DFT results

Compound & Space group & Theory & Formation energy [eV per atom] \\
\hline
Ba2ThHfO6 & R-3 & r²SCAN & -3.62 \\
Gd1 N2 S1 V1 & Cmcm & PBE & -1.24 \\